baddeleyite (ZrO2), Ge atom occupying a Zr lattice site paired with a Ge atom occupying a Zr lattice site, charge +1, spin 1/2, about Ci symmetry, nucleus: Zr with 7 O at 2.02 to 2.72 Å, 2.72 Å from the atom with the most spin, mean of 2 alike / DD-PBE0 on HSE06 geometries / CQ(⁹¹Zr) -56.5 MHz / Voronoi spin population of the atom -0.002 electrons